First-principles data

Calculations on CH3OH* → CH3O* + H* on ethylbenzene-precovered Ru(0001) (1.3 molecules/nm²) (1.59 nm² cell, PhEt: ethylbenzene) with rev-vdW-DF2 yield a d_TS(O-H), breaking bond of 1.41 angstrom, a transition-state imaginary-mode wavenumber with immobile slab atoms, sign dropped of 1151 cm-1, a net Bader charge of the adsorbate at the transition state of -0.40 e and a ZPE correction to E_a,fwd of -0.23 eV.

Calculations on *CHOH → *HCO + *H over Ir(211) with rev-vdW-DF2 yield a d_TS(O-H), breaking bond of 1.43 angstrom, a transition-state imaginary-mode wavenumber with immobile slab atoms, sign dropped of 940 cm-1, a net Bader charge of the adsorbate at the transition state of -0.01 e and a ZPE correction to E_a,fwd of -0.18 eV.

Calculations on *OOH → *O2 + *H over Cu(111) with rev-vdW-DF2 yield a d_TS(O-H), breaking bond of 1.63 angstrom, a transition-state imaginary-mode wavenumber with immobile slab atoms, sign dropped of 688 cm-1, a net Bader charge of the adsorbate at the transition state of -0.91 e and a ZPE correction to E_a,fwd of -0.18 eV.

Calculations on *CH3CH2OH → *CH3CH2O + *H over Rh(111) with rev-vdW-DF2 yield a d_TS(O-H), breaking bond of 1.54 angstrom, a transition-state imaginary-mode wavenumber with immobile slab atoms, sign dropped of 731 cm-1, a net Bader charge of the adsorbate at the transition state of -0.24 e and a ZPE correction to E_a,fwd of -0.24 eV.